A surface Mo atom (bonded to O and 10 Mo, and to O of the adsorbate; 1.0 Å below the adsorbate-free surface's top heavy atom) beside intact adsorbed benzaldehyde on Mo(110), with half a layer of O in threefold hollows (2×1) (coverage 0.89 per nm²) was studied in r²SCAN ΔSCF on r²SCAN+rVV10 geometries (remark: its lab check passed, but had no case like this), where its Mo 3d5/2 BE (vs. E_F, one-point calibration to experiment) equals 228.28 eV, its Mo 3d5/2 CLS relative to the substrate component equals 0.38 eV, its Mo 3d5/2 BE shift from the substrate line (initial-state part only) equals 0.47 eV and its final-state contribution to the Mo 3d5/2 core-level shift relative to the substrate peak equals -0.09 eV.